Calculated properties

- VPdS2 (space group No. 187), neutral vacant S site, 36-atom cell, chemical potentials of the pure elements: hybrid DFT (HSE06) (remark: doubtful: it includes the strain energy of another functional's geometry) formation energy E_f 3.24 eV
- Hf3Co (space group No. 223): DFT (r2SCAN) V/N 18.4 Å^3/atom
- NaBiZr2O6 (space group No. 146), Pb dopant on a Bi site, 1 of 4 replaced: DFT (r2SCAN) substitution energy E_sub 1.15 eV
- Mn2GeBr6 (space group No. 12), ultrathin sheet, number of layers: 2: hybrid DFT (HSE06) VBM depth below vacuum 6.81 eV
- VNbO4 (space group C2/m), (001) surface, 6.2 Å film: DFT (r2SCAN) E_vac − E_CBM 3.72 eV
- RbBaBr3(100) (space group No. 59), 4.9 Å thick layer: HSE12s VBM depth below vacuum 7.34 eV
- zinc-blende CdTe: SevenNet-0 (machine-learned potential) ω_max(Γ) of the simulation cell 132.2 cm⁻¹
- Rb2AgCl7 (space group C2/m), (100) surface, 10.0 Å film: DFT (r2SCAN) E_vac − E_CBM 5.41 eV
- In5PAsSb3 (space group Imm2): PET-OMAD-S (machine-learned potential) G_H 21.09 GPa, Hill Young's modulus E_H 54.91 GPa, Hill-averaged Poisson ratio 0.302, empirical Vickers hardness estimate 3.185 GPa, isotropic aggregate V_P 3.660 km/s, v_t (polycrystal) 1.950 km/s
- perovskite YGaO3 (space group Pnma), Ge substituting for O (4-fold site), 1 in 24: DFT-LDA (remark: doubtful: it includes the strain energy of another functional's geometry) substitution energy E_sub 10.32 eV
- ZrRhPdNi (space group No. 47), Fe dopant on a Rh site, 1 of 8 replaced: N12 (remark: doubtful) net magnetic moment of the simulation cell (spin only) 3.913 Bohr magnetons
- IrCo5Ni(100) (space group No. 107), 5.1 Å thick layer: DFT (PBEsol) (remark: doubtful: the cells may differ in a second way, such as a distortion that only some of them made, so their differences needn't come from the stated change) vacuum work function 4.74 eV
- HfFeIrGa(110) (space group No. 216), 6.5 Å thick layer: DFT (PBEsol) vacuum work function 4.54 eV
- Ti8In2C3N3 (space group No. 164): r2SCAN+D3(BJ)-ATM enthalpy of formation -1.30 eV atom⁻¹
- Y2ScAlN4 (space group No. 82): hybrid DFT (HSE06) theoretical largest energy gap near the Fermi level 3.283 eV, theoretical ε(lowest unoccupied) − ε(highest occupied) 3.283 eV
- Mg2Rh5CoB2 (space group No. 127), Cu dopant on a Mg site, 1 of 8 replaced: DFT (PBEsol) average DOS within approximately ±0.4 eV of the Fermi level 0.606 states/eV per atom, spin polarization ratio near the Fermi energy -33.01 %, net magnetic moment of the simulation cell (spin only) 11.06 Bohr magnetons, largest local spin magnetic moment μ_spin 2.038 Bohr magnetons